Simulation summary

Task: estimate the r²SCAN+rVV10 shifted to the HSE06 gap result for RbAgZrBr<sub>6</sub> (#163).
Answer: n<sub>∞</sub> 1.89, ε<sub>∞</sub> 3.56, real part of the complex refractive index at 589 nm 1.96, long-wavelength Δn 0.040, birefringence (λ = 589 nm) 0.060 and V<sub>d</sub> 14

Q: What does r²SCAN+rVV10 shifted to the HSE06 gap give for Cs2Sr3Br8 (C2/m)?
A: The n<sub>∞</sub> is 1.62, the ε<sub>∞</sub> is 2.64, the real part of the complex refractive index at 589 nm is 1.65, the long-wavelength Δn is 0.005, the birefringence (λ = 589 nm) is 0.006 and the V<sub>d</sub> is 37.

Q: What does r²SCAN+rVV10 shifted to the HSE06 gap give for Ba<sub>3</sub>Ca<sub>3</sub>As<sub>4</sub>P<sub>2</sub> (#189)?
A: The n<sub>∞</sub> is 2.73, the ε<sub>∞</sub> is 7.43, the real part of the complex refractive index at 589 nm is 3.28, the long-wavelength Δn is 0.486, the birefringence (λ = 589 nm) is 1.035 and the photon energy at which the direct absorption coefficient reaches 1 μm⁻¹ is 1.63 eV.

Q: What does r²SCAN shifted to the HSE06 gap give for NaBaClF2 (P4mm)?
A: The n<sub>∞</sub> is 1.51, the ε<sub>∞</sub> is 2.29, the real part of the complex refractive index at 589 nm is 1.53, the long-wavelength Δn is 0.030, the birefringence (λ = 589 nm) is 0.032 and the V<sub>d</sub> is 57.

Q: What does r²SCAN shifted to the HSE06 gap give for LiCuZrSe<sub>3</sub> (#11)?
A: The n<sub>∞</sub> is 2.97, the ε<sub>∞</sub> is 8.80, the real part of the complex refractive index at 589 nm is 3.45, the long-wavelength Δn is 0.336, the birefringence (λ = 589 nm) is 0.601 and the photon energy at which the direct absorption coefficient reaches 1 μm⁻¹ is 1.48 eV.

Q: What does r²SCAN shifted to the HSE06 gap give for Li<sub>4</sub>HfTiO<sub>6</sub> (#5)?
A: The n<sub>∞</sub> is 1.96, the ε<sub>∞</sub> is 3.84, the real part of the complex refractive index at 589 nm is 2.00, the long-wavelength Δn is 0.089, the birefringence (λ = 589 nm) is 0.098 and the V<sub>d</sub> is 34.

Task: estimate the r²SCAN+rVV10 shifted to the HSE06 gap result for Cs<sub>3</sub>Na<sub>2</sub>NpS<sub>6</sub> (#12).
Answer: n<sub>∞</sub> 2.28, ε<sub>∞</sub> 5.22, real part of the complex refractive index at 589 nm 2.78, long-wavelength Δn 0.020, birefringence (λ = 589 nm) 0.098 and photon energy at which the direct absorption coefficient reaches 1 μm⁻¹ 1.93 eV

Task: estimate the r²SCAN+rVV10 shifted to the HSE06 gap result for Ba2HBr2F (P-4m2).
Answer: n<sub>∞</sub> 1.85, ε<sub>∞</sub> 3.42, real part of the complex refractive index at 589 nm 1.89, long-wavelength Δn 0.009, birefringence (λ = 589 nm) 0.009 and V<sub>d</sub> 34

Task: estimate the r²SCAN shifted to the HSE06 gap result for Ag<sub>2</sub>AsS<sub>2</sub> (#7).
Answer: n<sub>∞</sub> 2.85, ε<sub>∞</sub> 8.13, real part of the complex refractive index at 589 nm 3.30, long-wavelength Δn 0.060, birefringence (λ = 589 nm) 0.327 and photon energy at which the direct absorption coefficient reaches 1 μm⁻¹ 1.78 eV

Task: estimate the r²SCAN shifted to the HSE06 gap result for Mg<sub>2</sub>Hg<sub>2</sub>SF<sub>6</sub> (#227).
Answer: n<sub>∞</sub> 1.80, ε<sub>∞</sub> 3.24, real part of the complex refractive index at 589 nm 1.83, V<sub>d</sub> 33, photon energy at which the direct absorption coefficient reaches 1 μm⁻¹ 5.15 eV and calculated onset energy in excess of the band gap E<sub>g</sub> 0.84 eV

Task: estimate the r²SCAN+rVV10 shifted to the HSE06 gap result for C14H8Cl2 (P-1).
Answer: n<sub>∞</sub> 2.06, ε<sub>∞</sub> 4.24, real part of the complex refractive index at 589 nm 2.30, long-wavelength Δn 0.712, birefringence (λ = 589 nm) 0.860 and photon energy at which the direct absorption coefficient reaches 1 μm⁻¹ 2.35 eV

Task: estimate the r²SCAN shifted to the HSE06 gap result for KLi<sub>3</sub>Pa<sub>4</sub>O<sub>12</sub> (#204).
Answer: n<sub>∞</sub> 1.98, ε<sub>∞</sub> 3.91, real part of the complex refractive index at 589 nm 2.02, V<sub>d</sub> 37, photon energy at which the direct absorption coefficient reaches 1 μm⁻¹ 5.39 eV and calculated onset energy in excess of the band gap E<sub>g</sub> 0.28 eV